Computed values

HSE06 gives monoclinic BaH4O2BrCl (#8) (remark: doubtful) a harmonic average of the effective mass of holes over crystal directions of 3.678 mₑ.
PBEsol predicts that KAgNaIrH6 (F-43m) (remark: doubtful) has a harmonic average of the effective mass of holes over crystal directions of 1.736 mₑ.
r2SCAN predicts that Mg3Te2Se (Immm) has a harmonic average of the effective mass of holes over crystal directions of 0.512 mₑ.
EV93 gives orthorhombic Cs2Ag2HfSe4 (#21) a harmonic average of the effective mass of holes over crystal directions of 0.878 mₑ.
r2SCAN predicts that cubic NaCdP (#216) has a harmonic average of the effective mass of holes over crystal directions of 0.142 mₑ.
LDA predicts that YSc3In2N6 (P3m1) has a harmonic average of the effective mass of holes over crystal directions of 0.411 mₑ.
OFR2 predicts that HfSn2S3Se3 (R3) (remark: doubtful) has a harmonic average of the effective mass of holes over crystal directions of 0.485 mₑ.
SCAN gives trigonal Ca3Se2Te (#164) a harmonic average of the effective mass of holes over crystal directions of 0.451 mₑ.
optB88-vdW predicts that monoclinic MgZn5S2Se2Te2 (#5) has a harmonic average of the effective mass of holes over crystal directions of 0.274 mₑ.
HSE06 gives rhombohedral Sc2BiAsO6 (#160) (remark: doubtful) a harmonic average of the effective mass of holes over crystal directions of 1.720 mₑ.
PBEsol predicts that rhombohedral Sr2CuO2Cl (#166) (remark: doubtful) has a harmonic average of the effective mass of holes over crystal directions of 8.049 mₑ.
vdW-DF2 predicts that CuSbTe2 (Pnma) has a harmonic average of the effective mass of holes over crystal directions of 0.730 mₑ.
r2SCAN predicts that Ba2GaO3Cl (P4/nmm) has a harmonic average of the effective mass of holes over crystal directions of 1.676 mₑ.
rVV10 gives monoclinic ordered SnPbSTe0.5Se0.5 (#6) a harmonic average of the effective mass of holes over crystal directions of 0.356 mₑ, a Voigt–Reuss–Hill shear modulus of 14.09 GPa, a VRH Young's modulus of 36.18 GPa and a νH of 0.284.
PBEsol predicts that NaSbO2 (C2/c) has a harmonic average of the effective mass of holes over crystal directions of 0.873 mₑ, a Voigt–Reuss–Hill shear modulus of 22.72 GPa, a VRH Young's modulus of 57.20 GPa, a maximum zone-centre vibrational frequency of the computational cell of 572.7 cm⁻¹, a νH of 0.259 and a longitudinal wave velocity of the polycrystalline aggregate of 3.796 km/s.
r2SCAN gives trigonal Y3Sc2GaN6 (#156) a harmonic average of the effective mass of holes over crystal directions of 0.583 mₑ.